Computed values

HISS + transition-state theory with r2SCAN prefactors predicts that H interstitial in an amorphous Sn-Zn mixed oxide (Sn:Zn = 1:2 by moles of metal) (154-atom supercell, sample 6) (remark: a learned potential made the glass; the activation energy is too high, to judge by measurements on In-Ga-Zn oxides) has an activation energy of the defect's diffusivity at charge +1, 100 to 400 °C of 1.26 eV and a log10 of the frequency factor D0 for diffusion in cm²/s, charge +1, 100–400 °C of -0.9.